Tl3TaS4 (I-43m, #217); DD-r2SCANH with spin-orbit coupling; lowest direct band-to-band transition energy minus band gap in DD-r2SCANH 0.19 eV
OsSiS (Pmn2_1, #31); DD-r2SCANH with spin-orbit coupling; lowest direct band-to-band transition energy minus band gap in DD-r2SCANH 0.26 eV
Sr2Cu2ThS5 (C2/m, #12); DD-r2SCANH with spin-orbit coupling; lowest direct band-to-band transition energy minus band gap in DD-r2SCANH 0.13 eV
K3TlNbO3F3 (I4mm); DD-r2SCANH with spin-orbit coupling; lowest direct band-to-band transition energy minus band gap in DD-r2SCANH 1.08 eV
Sr11Ge4N6 (P4/nbm); DD-r2SCANH with spin-orbit coupling; lowest direct band-to-band transition energy minus band gap in DD-r2SCANH 0.00 eV
LaCdAsSe (Pmmn); DD-r2SCANH with spin-orbit coupling; lowest direct band-to-band transition energy minus band gap in DD-r2SCANH 0.20 eV
AgIn5Hf2(BO3)8 (R-3, #148); DD-r2SCANH with spin-orbit coupling; lowest direct band-to-band transition energy minus band gap in DD-r2SCANH 0.06 eV
Na2CuP (Cmcm, #63); DD-r2SCANH with spin-orbit coupling; lowest direct band-to-band transition energy minus band gap in DD-r2SCANH 0.19 eV
AcWO4Cl (P2_1/c, #14); DD-r2SCANH with spin-orbit coupling; lowest direct band-to-band transition energy minus band gap in DD-r2SCANH 0.02 eV
CsRbPt (P6_3/mmc, #194); DD-r2SCANH with spin-orbit coupling; lowest direct band-to-band transition energy minus band gap in DD-r2SCANH 0.16 eV
Cu2O (Pn-3m); DD-r2SCANH with spin-orbit coupling; lowest direct band-to-band transition energy minus band gap in DD-r2SCANH 0.00 eV
defect chalcopyrite zinc thiogallate (I-4, #82); DD-r2SCANH with spin-orbit coupling; lowest direct band-to-band transition energy minus band gap in DD-r2SCANH 0.00 eV
magnesium selenide (MgSe) (P6_3/mmc, #194); DD-r2SCANH with spin-orbit coupling; lowest direct band-to-band transition energy minus band gap in DD-r2SCANH 0.00 eV
Cs2PdTe2 (Immm, #71); DD-r2SCANH with spin-orbit coupling; lowest direct band-to-band transition energy minus band gap in DD-r2SCANH 0.72 eV
ordered TlGaSe1.5S0.5 (Fmm2, #42); DD-r2SCANH with spin-orbit coupling; lowest direct band-to-band transition energy minus band gap in DD-r2SCANH 0.00 eV
lithium titanyl arsenate (LiTiO(AsO4)) (Pnma, #62); DD-r2SCANH with spin-orbit coupling; lowest direct band-to-band transition energy minus band gap in DD-r2SCANH 0.17 eV
K2PdTe2 (Immm, #71); DD-r2SCANH with spin-orbit coupling; lowest direct band-to-band transition energy minus band gap in DD-r2SCANH 1.00 eV
YBiO3 (R3c, #161); DD-r2SCANH with spin-orbit coupling; lowest direct band-to-band transition energy minus band gap in DD-r2SCANH 0.14 eV
Y2TaO4(PO4) (I-4m2, #119); DD-r2SCANH with spin-orbit coupling; lowest direct band-to-band transition energy minus band gap in DD-r2SCANH 0.00 eV
lithium orthoniobate (Li3NbO4) (Pmn2_1, #31); DD-r2SCANH with spin-orbit coupling; lowest direct band-to-band transition energy minus band gap in DD-r2SCANH 0.19 eV
Zn2Be3Te5 (C2); DD-r2SCANH with spin-orbit coupling; lowest direct band-to-band transition energy minus band gap in DD-r2SCANH 0.72 eV
Na2LiY2B3N6 (Pn-3m, #224); DD-r2SCANH with spin-orbit coupling; lowest direct band-to-band transition energy minus band gap in DD-r2SCANH 0.00 eV
Sr2Ca3Si2N6 (C2/m); DD-r2SCANH with spin-orbit coupling; lowest direct band-to-band transition energy minus band gap in DD-r2SCANH 0.32 eV
Ta3O7Br (Cmcm, #63); DD-r2SCANH with spin-orbit coupling; lowest direct band-to-band transition energy minus band gap in DD-r2SCANH 0.06 eV